Calculated properties

Task: estimate the optB88-vdW result for the indium palladium telluride InPd₆Te in P4/mmm, No. 123 (-1% uniaxial strain along [110]).
Answer: volume 17.1 Å³/atom

Task: estimate the r²SCAN result for In₂Ga₂P₃Sb in Cm, No. 8.
Answer: volume 25.1 Å³/atom

Task: estimate the PBEsol result for the gallium aluminum arsenide Ga₃Al₂As₅ in I4̄m2, No. 119 (-1.5% uniaxial strain along [100]).
Answer: volume 22.6 Å³/atom

Task: estimate the r²SCAN+D3(BJ) result for 1T-SiTe₂ in P3̄m1, No. 164 (+3% uniaxial strain along [11-20]).
Answer: volume 28.0 Å³/atom